First-principles data

[r2SCAN+rVV10] CsTlTe2 (space group I4/mcm): tellurium electric field gradient (Vzz) = -47.5 ×10²¹ V/m², η of the EFG at Te = 0.41
[DFT-r2SCAN] rhombohedral CaLa3Rh8 (space group R3m, #160): calcium electric field gradient (Vzz) = -0.12 ×10²¹ V/m², η of the EFG at Ca = 0.00, Ca quadrupolar coupling constant CQ (absolute value) = 0.122 MHz, Ca NQR frequency ν_NQR (highest line) = 0.026 MHz
[r2SCAN+rVV10] orthorhombic YCuSnTe2Se (space group Cmcm, #63): yttrium electric field gradient (Vzz) = -3.30 ×10²¹ V/m², η of the EFG at Y = 0.16, copper electric field gradient (Vzz) = -0.52 ×10²¹ V/m², η of the EFG at Cu = 0.94, Cu quadrupolar coupling constant CQ (absolute value) = 2.79 MHz, Cu NQR frequency ν_NQR (highest line) = 1.59 MHz
[DFT-r2SCAN] CaNiBN (space group P4/nmm): nitrogen electric field gradient (Vzz) = -1.78 ×10²¹ V/m², η of the EFG at N = 0.00, N quadrupolar coupling constant CQ (absolute value) = 0.877 MHz, N NQR frequency ν_NQR (highest line) = 0.658 MHz